Simulation summary

hydrogenated amorphous silicon (a-Si:H) containing 10% hydrogen (H12Si108 supercell), one Kr atom, at one cell's bottleneck, in a ring of 11 Si atoms, centred 0.69 Å from the nearest atom of the undisturbed glass, closest contact Kr to H 2.38 Å by r2SCAN+rVV10 (remark: a learned potential made the glass) => length of the activated jump 6.3 Å, largest shift in position of a glass atom from before to after the hop 2.2 Å, activation energy for that single hop out of the shallower well (coarser computational settings) 1.21 eV, activation energy for that single hop out of the deeper well (coarser computational settings) 2.81 eV
beta-Ga2O3 (C2/m), Pb on Ga's site, on the Ga site with 6 O neighbours at a mean 2.00 Å, net spin 0 μB at charge +1 and 1 μB at charge 0 by DD-r2SCAN (remark: one charge is never the lowest (negative U); from an extrapolated curve; such values missed their lab check) => ΔE_rel at q = 0, initial geometry q = +1 1.25 eV, dimensionless Huang–Rhys coupling constant S for the defect relaxing in charge state 0 from its charge +1 geometry 30
indium(III) phosphide (InP), point defect Cl(P), q = 0, Cl displaced into an interstitial–vacancy-like geometry, n_def = 1 × 10²⁰ cm⁻³ by r2SCAN + T-matrix and Boltzmann transport (remark: this method missed its lab check; rough, as an atom is too loosely held to be harmonic) => κL reduction at room temperature 79 %, 300 K thermal resistivity rise due to defects 58 m K/kW
Cu(111) surface reaction Cp → cyclo[CCHCHCHCH] + H (all species adsorbed) by optB88-vdW//rev-vdW-DF2 (remark: the same calculation in rev-vdW-DF2 missed its lab check) => transition-state energy relative to the adsorbed reactant 1.93 eV